{"formula": "barium tin germanide (Ba3Sn2Ge2)", "sg": "Immm", "xc": "r²SCAN", "L*": 69, "a*": -4, "b* value": -8, "colour coordinate C* (CIELAB)": 9}
{"formula": "magnesium indium tin selenide (MgIn4SnSe8)", "sg": "R3m", "xc": "r2SCAN+rVV10", "L*": 59, "a*": -4, "b* value": -5, "colour coordinate C* (CIELAB)": 6}
{"formula": "intermetallic Ir3Ga", "sg": "I4/mmm", "xc": "r²SCAN", "L*": 83, "a*": -1, "b* value": 2, "colour coordinate C* (CIELAB)": 2}
{"formula": "intermetallic La4Ni2Ru", "sg": "I-42d", "xc": "r²SCAN", "L*": 82, "a*": 1, "b* value": 2, "colour coordinate C* (CIELAB)": 2}
{"formula": "intermetallic Ta2Ni3Al", "sg": "P63/mmc", "xc": "r²SCAN", "L*": 81, "a*": -1, "b* value": -1, "colour coordinate C* (CIELAB)": 1}
{"formula": "Ca2CuZn", "sg": "P4/mmm", "xc": "r²SCAN", "L*": 73, "a*": 4, "b* value": 2, "colour coordinate C* (CIELAB)": 5}
{"formula": "intermetallic TiNb2Zn", "sg": "P4/mmm", "xc": "r²SCAN", "L*": 81, "a*": 0.00, "b* value": 1, "colour coordinate C* (CIELAB)": 1}
{"formula": "Ta2Pt9Al", "sg": "P4/mmm", "xc": "r²SCAN", "L*": 79, "a*": 1, "b* value": -3, "colour coordinate C* (CIELAB)": 3}